Relaxed structures from a DFT study of Ge on Si's site at the C core of the Lomer edge dislocation in SiC (F-43m)

They can include metastable forms and reference structures, such as a clean host or a free molecule. Learned potentials proposed many of the starting structures, and made any amorphous part.

The defect in the dipole's cell (C280GeSi279, charge -2), relaxed in r2SCAN:
560
Lattice="15.3561 -15.482 -1.5404 15.3562 15.482 1.5401 0 0 12.3218" pbc="T T T"
C 23.542 -3.733 -0.051
Si 15.319 -13.819 0
C 13.92 -12.65 0.001
C 16.972 -12.725 0.001
Si 15.752 -9.397 0.001
Si 18.832 -9.444 0.001
Si 12.74 -9.319 0
Si 9.729 -9.208 0
C 20.433 -8.357 0.001
C 14.279 -8.266 0
C 17.316 -8.307 0.001
C 8.187 -8.196 0.001
C 11.271 -8.208 0
Si 6.65 -5.161 0
Si 9.729 -5.16 0
Si 12.74 -5.07 0
Si 15.738 -4.989 0.001
Si 18.824 -4.953 0.001
Si 21.963 -4.896 -0.006
Si 25.12 -4.895 -0.007
C 8.189 -4.178 0
C 5.179 -4.059 0
C 11.199 -4.059 0
C 14.168 -3.908 0.001
C 17.218 -3.862 0.001
C 20.34 -3.794 0.002
C 26.748 -3.791 0
Si 7.041 -1.038 0
Si 9.341 -1.037 0
Si 4.181 -0.676 0.001
Si 12.204 -0.675 0
Si 1.129 -0.582 0
Si 15.252 -0.583 0
Si 18.351 -0.518 0
Si 28.738 -0.515 -0.001
Si 21.529 -0.357 -0.006
Si 25.554 -0.354 -0.007
C 15.072 -14.904 1.541
Si 14.078 -11.563 1.541
Si 17.127 -11.631 1.541
C 18.761 -10.563 1.542
C 15.667 -10.49 1.541
C 12.678 -10.375 1.541
Si 8.188 -7.183 1.541
Si 11.275 -7.186 1.54
Si 14.291 -7.195 1.541
Si 17.329 -7.192 1.542
Si 20.436 -7.203 1.542
Si 23.543 -7.208 1.54
C 6.641 -6.177 1.541
C 9.735 -6.177 1.54
C 12.779 -6.119 1.54
C 15.791 -6.084 1.541
C 18.869 -6.078 1.542
C 21.989 -6.041 1.541
Si 8.19 -3.174 1.54
Si 5.252 -3.016 1.541
Si 11.129 -3.015 1.54
Si 14.044 -2.82 1.541
Si 17.093 -2.757 1.542
Si 20.234 -2.665 1.542
Si 26.85 -2.665 1.54
Ge 23.539 -2.509 1.541
C 6.773 -2.049 1.54
C 9.606 -2.049 1.54
C 3.932 -1.758 1.541
C 12.449 -1.759 1.54
C 15.466 -1.671 1.54
C 18.553 -1.612 1.542
C 28.54 -1.609 1.54
C 21.7 -1.442 1.541
C 25.39 -1.44 1.541
Si 6.24 1.436 1.541
Si 10.146 1.434 1.539
Si 3.052 1.599 1.541
Si 13.328 1.597 1.539
Si 16.413 1.661 1.54
Si 19.429 1.76 1.541
Si 27.654 1.762 1.541
Si 22.252 2.083 1.542
Si 24.831 2.084 1.541
C 8.186 2.408 1.54
C 4.782 2.653 1.542
C 11.597 2.656 1.538
C 14.761 2.759 1.538
C 17.811 2.832 1.539
C 20.699 3.047 1.541
C 26.387 3.048 1.54
C 23.543 3.321 1.541
Si 6.624 5.941 1.541
Si 9.752 5.94 1.539
Si 12.899 6.036 1.538
Si 15.978 6.083 1.539
Si 18.99 6.16 1.541
Si 22 6.273 1.541
C 8.188 7.107 1.54
C 11.298 7.127 1.539
C 14.415 7.178 1.539
C 17.452 7.218 1.54
C 20.459 7.274 1.541
Si 18.996 10.41 1.54
Si 12.907 10.53 1.539
Si 15.997 10.492 1.54
C 14.517 11.623 1.54
C 17.567 11.576 1.54
Si 15.318 -13.819 3.081
C 16.972 -12.725 3.082
C 13.92 -12.65 3.082
Si 15.752 -9.397 3.082
Si 18.832 -9.444 3.082
Si 12.74 -9.319 3.081
Si 9.729 -9.208 3.081
C 20.433 -8.357 3.082
C 14.278 -8.266 3.081
C 17.316 -8.307 3.082
C 8.187 -8.196 3.081
C 11.271 -8.208 3.081
Si 6.65 -5.161 3.081
Si 9.729 -5.16 3.08
Si 12.74 -5.07 3.081
Si 15.738 -4.989 3.082
Si 18.824 -4.953 3.082
Si 21.962 -4.896 3.089
Si 25.12 -4.895 3.088
C 8.189 -4.178 3.08
C 5.179 -4.059 3.081
C 11.199 -4.059 3.08
C 14.168 -3.908 3.081
C 17.218 -3.862 3.082
C 20.34 -3.794 3.082
C 26.748 -3.791 3.08
C 23.543 -3.734 3.133
Si 7.041 -1.038 3.08
Si 9.341 -1.037 3.08
Si 4.181 -0.676 3.081
Si 12.204 -0.675 3.08
Si 1.129 -0.582 3.081
Si 15.252 -0.583 3.081
Si 18.35 -0.518 3.083
Si 28.738 -0.515 3.082
Si 21.529 -0.357 3.089
Si 25.554 -0.355 3.088
C 5.899 0.376 3.081
C 10.482 0.376 3.079
C 2.801 0.515 3.082
C 13.58 0.516 3.079
C 16.664 0.577 3.08
C 19.752 0.679 3.084
C 27.337 0.681 3.085
C 22.722 1.068 3.083
C 24.364 1.069 3.082
Si 8.188 3.58 3.08
Si 4.911 3.762 3.082
Si 11.467 3.763 3.078
Si 14.604 3.851 3.079
Si 17.652 3.917 3.08
Si 20.605 4.097 3.082
Si 26.479 4.099 3.081
Si 23.542 4.286 3.081
C 6.596 4.78 3.081
C 9.778 4.78 3.079
C 12.969 4.921 3.078
C 16.064 4.994 3.079
C 19.051 5.107 3.081
C 22.012 5.269 3.081
C 25.073 5.269 3.081
Si 11.293 8.278 3.08
Si 14.403 8.289 3.079
Si 17.441 8.285 3.08
Si 20.457 8.294 3.081
C 9.742 9.443 3.08
C 12.863 9.407 3.08
C 15.943 9.4 3.08
C 18.953 9.364 3.081
Si 14.641 12.725 3.08
Si 17.693 12.661 3.08
C 16.272 13.813 3.081
C 15.069 -14.905 4.621
Si 14.077 -11.563 4.622
Si 17.127 -11.631 4.622
C 18.761 -10.563 4.622
C 15.667 -10.49 4.622
C 12.678 -10.375 4.621
Si 8.188 -7.183 4.621
Si 11.275 -7.186 4.621
Si 14.291 -7.195 4.621
Si 17.329 -7.192 4.622
Si 20.435 -7.206 4.624
Si 23.543 -7.21 4.622
C 6.641 -6.177 4.621
C 9.735 -6.177 4.621
C 12.78 -6.119 4.621
C 15.791 -6.084 4.622
C 18.87 -6.079 4.623
C 21.986 -6.046 4.626
Si 8.19 -3.174 4.621
Si 5.252 -3.016 4.621
Si 11.13 -3.015 4.62
Si 14.047 -2.82 4.621
Si 17.099 -2.757 4.622
Si 20.254 -2.666 4.623
Si 26.83 -2.667 4.62
Si 23.538 -2.543 4.634
C 6.773 -2.049 4.621
C 9.606 -2.049 4.62
C 3.931 -1.759 4.621
C 12.45 -1.759 4.62
C 15.47 -1.671 4.621
C 18.564 -1.614 4.622
C 28.529 -1.61 4.621
C 21.772 -1.482 4.62
C 25.317 -1.48 4.62
Si 6.24 1.436 4.621
Si 10.146 1.434 4.62
Si 3.052 1.598 4.622
Si 13.328 1.597 4.619
Si 16.413 1.661 4.621
Si 19.429 1.76 4.624
Si 27.654 1.762 4.623
Si 22.252 2.084 4.623
Si 24.832 2.085 4.622
C 8.186 2.408 4.62
C 4.781 2.653 4.622
C 11.597 2.656 4.618
C 14.762 2.759 4.619
C 17.811 2.832 4.621
C 20.699 3.047 4.622
C 26.387 3.048 4.621
C 23.543 3.322 4.622
Si 6.624 5.941 4.621
Si 9.752 5.94 4.62
Si 12.899 6.036 4.619
Si 15.978 6.083 4.62
Si 18.99 6.161 4.621
Si 22 6.273 4.622
C 8.188 7.107 4.621
C 11.298 7.127 4.62
C 14.415 7.178 4.619
C 17.452 7.218 4.621
C 20.459 7.274 4.621
Si 18.996 10.41 4.621
Si 12.907 10.53 4.62
Si 15.997 10.492 4.621
C 14.517 11.623 4.621
C 17.567 11.576 4.621
Si 15.317 -13.82 6.161
C 13.918 -12.651 6.162
C 16.971 -12.726 6.162
Si 15.752 -9.397 6.162
Si 18.832 -9.445 6.163
Si 12.74 -9.319 6.161
Si 9.729 -9.207 6.161
C 20.432 -8.359 6.163
C 14.279 -8.265 6.162
C 17.316 -8.307 6.162
C 8.187 -8.195 6.162
C 11.271 -8.208 6.161
Si 6.65 -5.161 6.161
Si 9.729 -5.16 6.161
Si 12.74 -5.07 6.161
Si 15.738 -4.989 6.162
Si 18.826 -4.953 6.163
Si 21.966 -4.89 6.164
Si 25.117 -4.889 6.163
C 8.189 -4.177 6.161
C 5.178 -4.059 6.162
C 11.2 -4.059 6.161
C 14.169 -3.907 6.161
C 17.22 -3.862 6.162
C 20.342 -3.795 6.163
C 26.746 -3.792 6.161
C 23.543 -3.697 6.169
Si 7.041 -1.038 6.161
Si 9.341 -1.037 6.16
Si 4.18 -0.676 6.161
Si 12.205 -0.675 6.16
Si 1.126 -0.582 6.161
Si 15.255 -0.584 6.161
Si 18.356 -0.52 6.162
Si 28.732 -0.517 6.161
Si 21.549 -0.372 6.163
Si 25.534 -0.37 6.162
C 5.899 0.376 6.162
C 10.483 0.376 6.159
C 2.8 0.515 6.162
C 13.581 0.515 6.159
C 16.667 0.576 6.16
C 19.76 0.674 6.161
C 27.33 0.676 6.162
C 22.724 1.066 6.162
C 24.363 1.068 6.162
Si 8.188 3.58 6.161
Si 4.91 3.762 6.162
Si 11.467 3.763 6.159
Si 14.605 3.851 6.159
Si 17.652 3.916 6.161
Si 20.605 4.097 6.162
Si 26.479 4.099 6.162
Si 23.542 4.286 6.162
C 6.596 4.78 6.162
C 9.778 4.78 6.16
C 12.97 4.921 6.159
C 16.064 4.994 6.16
C 19.052 5.108 6.162
C 22.012 5.269 6.162
C 25.073 5.269 6.162
Si 11.294 8.276 6.162
Si 14.402 8.289 6.16
Si 17.441 8.285 6.161
Si 20.457 8.295 6.162
C 9.746 9.437 6.165
C 12.863 9.406 6.16
C 15.942 9.4 6.161
C 18.953 9.364 6.161
Si 14.635 12.724 6.161
Si 17.691 12.661 6.161
C 16.268 13.812 6.161
C 15.069 -14.905 7.702
Si 14.077 -11.563 7.701
Si 17.127 -11.631 7.702
C 18.761 -10.564 7.703
C 15.666 -10.49 7.702
C 12.678 -10.375 7.701
Si 8.188 -7.183 7.702
Si 11.275 -7.186 7.701
Si 14.291 -7.195 7.702
Si 17.33 -7.192 7.703
Si 20.436 -7.204 7.703
Si 23.543 -7.208 7.701
C 6.641 -6.177 7.702
C 9.736 -6.177 7.701
C 12.78 -6.119 7.701
C 15.791 -6.084 7.702
C 18.87 -6.078 7.703
C 21.989 -6.042 7.702
Si 8.191 -3.173 7.701
Si 5.252 -3.016 7.702
Si 11.13 -3.015 7.701
Si 14.047 -2.82 7.702
Si 17.101 -2.757 7.703
Si 20.256 -2.666 7.703
Si 26.828 -2.667 7.701
Si 23.538 -2.539 7.702
C 6.773 -2.049 7.701
C 9.606 -2.049 7.701
C 3.931 -1.759 7.702
C 12.451 -1.759 7.701
C 15.471 -1.672 7.701
C 18.566 -1.614 7.702
C 28.527 -1.611 7.701
C 21.776 -1.483 7.703
C 25.314 -1.481 7.702
Si 6.239 1.436 7.702
Si 10.146 1.434 7.7
Si 3.051 1.598 7.702
Si 13.329 1.597 7.699
Si 16.415 1.66 7.701
Si 19.433 1.757 7.702
Si 27.651 1.759 7.701
Si 22.252 2.082 7.703
Si 24.832 2.083 7.702
C 8.186 2.408 7.7
C 4.781 2.653 7.703
C 11.597 2.655 7.698
C 14.762 2.759 7.699
C 17.813 2.831 7.7
C 20.699 3.047 7.702
C 26.386 3.048 7.701
C 23.543 3.321 7.702
Si 6.624 5.941 7.702
Si 9.752 5.939 7.701
Si 12.899 6.036 7.7
Si 15.978 6.083 7.7
Si 18.99 6.161 7.702
Si 22 6.274 7.702
C 8.188 7.105 7.702
C 11.299 7.126 7.701
C 14.415 7.178 7.7
C 17.452 7.218 7.701
C 20.459 7.274 7.702
Si 18.995 10.41 7.702
Si 12.906 10.53 7.701
Si 15.996 10.492 7.701
C 14.515 11.623 7.701
C 17.566 11.576 7.701
Si 15.318 -13.819 9.241
C 16.971 -12.725 9.242
C 13.92 -12.65 9.241
Si 15.752 -9.397 9.242
Si 18.832 -9.445 9.242
Si 12.74 -9.319 9.241
Si 9.729 -9.208 9.242
C 20.432 -8.358 9.241
C 14.279 -8.266 9.242
C 17.316 -8.307 9.243
C 8.187 -8.196 9.242
C 11.271 -8.208 9.242
Si 6.65 -5.161 9.242
Si 9.729 -5.16 9.241
Si 12.74 -5.07 9.242
Si 15.738 -4.989 9.242
Si 18.826 -4.953 9.243
Si 21.966 -4.89 9.241
Si 25.117 -4.889 9.24
C 8.189 -4.177 9.241
C 5.178 -4.059 9.242
C 11.2 -4.059 9.241
C 14.169 -3.907 9.242
C 17.22 -3.862 9.242
C 20.342 -3.795 9.243
C 26.746 -3.792 9.241
C 23.543 -3.697 9.234
Si 7.041 -1.038 9.241
Si 9.341 -1.037 9.241
Si 4.18 -0.676 9.242
Si 12.205 -0.675 9.241
Si 1.126 -0.582 9.242
Si 15.255 -0.584 9.242
Si 18.356 -0.52 9.242
Si 28.732 -0.517 9.241
Si 21.549 -0.372 9.243
Si 25.534 -0.37 9.242
C 5.899 0.376 9.242
C 10.483 0.376 9.24
C 2.8 0.515 9.243
C 13.581 0.515 9.239
C 16.667 0.576 9.241
C 19.76 0.674 9.241
C 27.33 0.676 9.242
C 22.724 1.067 9.243
C 24.363 1.068 9.242
Si 8.188 3.579 9.241
Si 4.91 3.762 9.243
Si 11.467 3.762 9.239
Si 14.605 3.85 9.239
Si 17.652 3.916 9.24
Si 20.605 4.097 9.242
Si 26.479 4.099 9.241
Si 23.542 4.286 9.242
C 6.596 4.779 9.242
C 9.778 4.779 9.24
C 12.97 4.92 9.239
C 16.064 4.994 9.24
C 19.052 5.107 9.242
C 22.012 5.269 9.242
C 25.073 5.269 9.241
Si 11.293 8.277 9.241
Si 14.402 8.289 9.24
Si 17.441 8.285 9.241
Si 20.457 8.295 9.242
C 9.743 9.442 9.241
C 12.862 9.407 9.241
C 15.942 9.4 9.241
C 18.953 9.364 9.242
Si 14.633 12.724 9.241
Si 17.69 12.661 9.242
C 16.267 13.812 9.242
C 15.072 -14.904 10.782
Si 14.078 -11.563 10.782
Si 17.127 -11.631 10.783
C 18.761 -10.563 10.783
C 15.667 -10.49 10.783
C 12.678 -10.375 10.782
Si 8.188 -7.183 10.782
Si 11.275 -7.186 10.782
Si 14.291 -7.195 10.782
Si 17.329 -7.192 10.783
Si 20.436 -7.206 10.781
Si 23.543 -7.21 10.78
C 6.641 -6.177 10.782
C 9.735 -6.177 10.782
C 12.78 -6.119 10.782
C 15.791 -6.084 10.783
C 18.87 -6.079 10.783
C 21.986 -6.046 10.778
Si 8.191 -3.173 10.782
Si 5.252 -3.016 10.782
Si 11.13 -3.015 10.781
Si 14.047 -2.82 10.782
Si 17.099 -2.757 10.783
Si 20.254 -2.666 10.784
Si 26.83 -2.667 10.781
Si 23.538 -2.543 10.771
C 6.773 -2.049 10.782
C 9.606 -2.049 10.781
C 3.931 -1.759 10.782
C 12.45 -1.759 10.781
C 15.47 -1.671 10.782
C 18.564 -1.614 10.783
C 28.529 -1.61 10.782
C 21.772 -1.482 10.785
C 25.317 -1.48 10.783
Si 6.24 1.436 10.782
Si 10.146 1.434 10.78
Si 3.052 1.598 10.782
Si 13.328 1.597 10.78
Si 16.413 1.661 10.781
Si 19.429 1.76 10.78
Si 27.655 1.762 10.779
Si 22.252 2.084 10.782
Si 24.832 2.085 10.781
C 8.186 2.408 10.781
C 4.781 2.653 10.783
C 11.597 2.655 10.779
C 14.762 2.759 10.78
C 17.811 2.832 10.78
C 20.699 3.047 10.782
C 26.387 3.048 10.781
C 23.543 3.322 10.782
Si 6.624 5.941 10.782
Si 9.752 5.939 10.78
Si 12.899 6.035 10.779
Si 15.978 6.083 10.78
Si 18.99 6.161 10.782
Si 22 6.273 10.782
C 8.188 7.105 10.781
C 11.299 7.125 10.779
C 14.415 7.178 10.78
C 17.453 7.218 10.781
C 20.459 7.274 10.782
Si 18.995 10.41 10.782
Si 12.906 10.53 10.781
Si 15.996 10.492 10.781
C 14.515 11.623 10.782
C 17.566 11.576 10.782
C 5.899 0.376 12.323
C 10.482 0.376 12.32
C 2.801 0.515 12.323
C 13.58 0.515 12.32
C 16.664 0.577 12.321
C 19.752 0.679 12.318
C 27.337 0.681 12.319
C 22.722 1.067 12.322
C 24.364 1.069 12.321
Si 8.188 3.58 12.321
Si 4.911 3.762 12.323
Si 11.467 3.763 12.32
Si 14.604 3.851 12.32
Si 17.652 3.916 12.321
Si 20.605 4.097 12.323
Si 26.479 4.099 12.322
Si 23.542 4.286 12.322
C 6.596 4.78 12.323
C 9.778 4.78 12.32
C 12.97 4.921 12.32
C 16.064 4.994 12.32
C 19.051 5.107 12.322
C 22.012 5.269 12.323
C 25.074 5.269 12.322
Si 11.294 8.276 12.319
Si 14.403 8.289 12.321
Si 17.441 8.285 12.322
Si 20.457 8.294 12.322
C 9.746 9.437 12.317
C 12.863 9.406 12.321
C 15.942 9.4 12.321
C 18.953 9.364 12.322
Si 14.635 12.724 12.322
Si 17.691 12.661 12.322
C 16.268 13.812 12.322
